{"formula": "hexagonal Pd₆WTi (0001)", "sg": "No. 194", "xc": "r2SCAN meta-GGA", "surface energy per unit area [J m-2]": 1.70}
{"formula": "InAlCl4", "sg": "Pnma", "case": "(011) surface", "xc": "r2SCAN meta-GGA", "surface energy per unit area [J m-2]": 0.08}
{"formula": "tetragonal ScNi₄Mg₁₂CuO₁₈", "sg": "No. 129", "xc": "r2SCAN+U", "formation energy from the elements [eV/atom]": -2.56}
{"formula": "triclinic Sn₁₅MoGe₁₆Si₃₁Br (010)", "sg": "No. 1", "xc": "r2SCAN meta-GGA", "remark": "may be polar", "surface energy per unit area [J m-2]": 0.93}
{"formula": "Ti4NiCd4", "sg": "I4/mmm", "xc": "r2SCAN meta-GGA", "density [g cm⁻³]": 7.28, "energy above the lowest-energy combination of other phases [meV/atom]": 31, "cohesive energy (E_coh) [eV/atom]": 3.18, "DOS at E_F [per eV per atom]": 0.75}
{"formula": "Al2(TeO3)3", "sg": "P63/m", "xc": "HSE06 hybrid DFT", "calculated bandgap energy [eV]": 4.90}
{"formula": "Mo2CoB2", "sg": "Immm", "xc": "r2SCAN meta-GGA", "cell volume per atom [A^3/atom]": 10.1}
{"formula": "ScAsS", "sg": "P4/nmm", "xc": "r2SCAN meta-GGA", "calculated bandgap energy [eV]": 0.00}